## tetragonal (P4mm) PbTiO3(001) sandwiched between SrO-terminated SrNbO3(001) electrodes under short-circuit conditions, thickness 17 cation planes, terminated by TiO2, SrNbO3 in the cubic perovskite structure strained to match the ferroelectric, abrupt junctions, single-domain state
HSE06 band edges on the r²SCAN+rVV10 line-up results
remark: this method missed its lab check; sensitive to the k-mesh; carriers spilled into the film in r2SCAN+rVV10, so barriers and fields reflect a pinned band edge, not the interface
electron barrier (interface that the polarization points away from): 0.45 eV
electron barrier (interface that the polarization points toward): -0.05 eV
hole barrier (interface that the polarization points away from): 2.35 eV
hole barrier (interface that the polarization points toward): 2.86 eV

## c-CH(SiCl2)CHCHCHCH adsorbed on TiSi(210) with Si termination (cell axes b < c < a)
RPBE//rev-vdW-DF2 results
remark: the same calculation in rev-vdW-DF2 missed its lab check
formation energy (against HCl(g), SiH4(g), CH4(g) and H2(g)): 4.83 eV

## aqueous [Ba(C2H6O7P2)(H2O)6], distorted capped square antiprismatic, singlet, ligand bound by 1 alcohol OH and 2 phosphoryl O, protonated at coordinated alcohol O and phosphoryl O ×2; ligand, in any protonation state: 1-hydroxyethane-1,1-diphosphonate
ωB97M-V/SMD//B3LYP-D4 with no outer waters results
intrinsic atomic orbital charge on Ba: 1.82 e
intrinsic atomic orbital charge on the 1-hydroxyethane-1,1-diphosphonate ligand: -1.81 e
mean intrinsic atomic orbital charge per water ligand: 0.00 e
intrinsic atomic orbital charge on the most positive H: 0.429 e

## polar o-Hf0.5Zr0.5O2 with 6.25% of the cations replaced by Ge, (111) layer, +2% biaxial strain, one quasi-random Hf15Zr15Ge2O64 structure, lowest polarization-inversion path found with no constraint on the path, 32 formula units
HSE06 on r²SCAN+rVV10 geometries results
remark: not checked against measurements
switching barrier: 19.3 meV per formula unit